{"formula": "β-ZrF₄(100) with one ZrF₄ adunit", "case": "reaction Zr* + 4 F* + 2 pyridine(g) → ZrF4(py)2(g) (py = pyridine) at the added Zr atom (originally bonded to 6 F), 1.54 nm² cell", "xc": "RPBE//r²SCAN+rVV10", "remark": "not checked against measurements", "ΔE_rxn per atom removed (overall reaction) [eV]": -1.28}
{"formula": "amorphous HfO₂ with 6.7 F/nm²", "case": "reaction Hf* + 4 F* + 2 SiBr4(g) → Hf vacancy + HfF2Br2(g) + 2 SiFBr3(g) at a top Hf atom (originally bonded to 5 F and 1 O), 1.19 nm² cell", "xc": "ωB97M-V//r²SCAN+rVV10", "remark": "r2SCAN+rVV10 missed its lab check on which materials etch; one patch of a glass that a learned potential made; the surface is metastable, as it has a lower form", "ΔE_rxn per atom removed (overall reaction) [eV]": 3.79}
{"formula": "AlF₃ (bulk)", "sg": "R-3c", "case": "etch reaction AlF3(s) + 3 Hhfac(g) → Al(hfac)3(g) + 3 HF(g)", "xc": "r²SCAN+rVV10", "ΔE_rxn per atom removed (overall reaction) [eV]": 1.88}
{"formula": "ZnF2(110)", "case": "reaction Zn* + 2 F* + Zn(C2H5)2(g) → Zn vacancy + 2 ZnF(C2H5)(g) at a top Zn atom (originally bonded to 5 F), 1.65 nm² cell", "xc": "HSE06-D3(BJ)//r²SCAN+rVV10", "remark": "r2SCAN+rVV10 missed its lab check on which materials etch", "ΔE_rxn per atom removed (overall reaction) [eV]": 3.03}
{"formula": "fluorinated (110)-oriented rutile SnO₂ with a surface fluorine concentration of 9.3 atoms nm⁻²", "case": "reaction Sn* + 4 F* + 4 Hhfac(g) → Sn vacancy + Sn(hfac)4(g) + 4 HF(g) at a top Sn atom (originally bonded to 5 O and 1 F), 1.29 nm² cell", "xc": "r²SCAN+rVV10", "remark": "this method missed its lab check on which materials etch; sensitive to the slab's thickness; the last uptake includes an O atom's return to its site", "ΔE_rxn per atom removed (overall reaction) [eV]": 5.51}
{"formula": "CaF₂ (bulk)", "sg": "Fm-3m", "case": "etch reaction CaF2(s) + Hhfac(g) → CaF(hfac)(g) + HF(g)", "xc": "RPBE//r²SCAN+rVV10", "remark": "only r2SCAN+rVV10 has a lab check's verdict", "ΔE_rxn per atom removed (overall reaction) [eV]": 2.51}
{"formula": "YF₃ (bulk)", "sg": "Pnma", "case": "etch reaction YF3(s) + 2 Hacac(g) → YF(acac)2(g) + 2 HF(g)", "xc": "RPBE//r²SCAN+rVV10", "remark": "only r2SCAN+rVV10 has a lab check's verdict", "ΔE_rxn per atom removed (overall reaction) [eV]": 1.87}
{"formula": "Ga₂O₃ (bulk)", "sg": "C2/m", "case": "etch reaction 1/2 Ga2O3(s) + 3 HCl(g) + pyridine(g) → GaCl3(py)(g) + 1.5 H2O(g) (py = pyridine)", "xc": "r²SCAN+rVV10", "ΔE_rxn per atom removed (overall reaction) [eV]": -1.53}
{"formula": "fluorinated anatase TiO₂(101) carrying 10.3 F/nm²", "case": "reaction Ti* + 4 F* + 2 Hacac(g) → Ti vacancy + TiF2(acac)2(g) + 2 HF(g) at a top Ti atom (originally bonded to 4 O and 2 F), 1.16 nm² cell", "xc": "r²SCAN+rVV10", "remark": "this method missed its lab check on which materials etch", "ΔE_rxn per atom removed (overall reaction) [eV]": 3.50}
{"formula": "GaF₃ (bulk)", "sg": "R-3c", "case": "etch reaction GaF3(s) + HCOOH(g) → GaF2(HCOO)(g) + HF(g)", "xc": "rev-vdW-DF2//r²SCAN+rVV10", "remark": "only r2SCAN+rVV10 has a lab check's verdict", "ΔE_rxn per atom removed (overall reaction) [eV]": 1.83}
{"formula": "amorphous-phase AlOF", "case": "reaction Al* + 3 F* + SiCl4(g) → Al vacancy + AlF2Cl(g) + SiFCl3(g) at a top Al atom (originally bonded to 4 F and 2 O), in a rebuilt form of the surface, 1.39 nm² cell", "xc": "rev-vdW-DF2//r²SCAN+rVV10", "remark": "r2SCAN+rVV10 missed its lab check on which materials etch; one site of one small amorphous model", "ΔE_rxn per atom removed (overall reaction) [eV]": 4.43}
{"formula": "(011̄2) InF₃", "case": "reaction In* + 3 F* + HNMe2(g) → In vacancy + InF2(NMe2)(g) + HF(g) at a top In atom (originally bonded to 6 F), 1.17 nm² cell", "xc": "RPBE//r²SCAN+rVV10", "remark": "r2SCAN+rVV10 missed its lab check on which materials etch", "ΔE_rxn per atom removed (overall reaction) [eV]": 3.78}